Calculated properties

Within r2SCAN+SOC, a germanium substitutional on niobium (GeNb) in 1T-NbS₂ [P3̄m1, no. 164] (1 out of 9) (remark: doubtful: it includes the strain energy of another functional's geometry) is found to have an energy of substitution of 2.79 eV. Sc₂AgGa [P4/mmm, no. 123] was studied in DFT (PBEsol), where its ΘD (elastic) equals 322.1 K. Zn₆TeSe₅ [C2, no. 5] was studied in r2SCAN meta-GGA, where its median optical transition energy equals 4.753 eV and its E_mix (ref. ZnTe and ZnSe, both P6422) equals 14.96 meV atom⁻¹. Ca3Pd2 [R-3] was studied in r2SCAN+SOC, where its DOS near EF (about ±0.4 eV) equals 0.406 states/eV per atom. Within DFT (PBEsol), the (001) surface of InTaO4 [C2/m] (13.2 Å film) is found to have a surface formation energy of 1.09 J m⁻². Within DFT-LDA, the (001) surface of VGa2Al8 [P-1] (20.8 Å film) is found to have an E_vac − EF of 4.44 eV. Within r2SCAN meta-GGA, Y₂PtAg [P4/mmm, no. 123] is found to have a mean atomic volume of 22.4 Å³/atom. Ag substituting for Mg in MgB4 [Pnma] (1 in 8) was studied in TM, where its computed energy gap between occupied and unoccupied states equals 0.000 eV.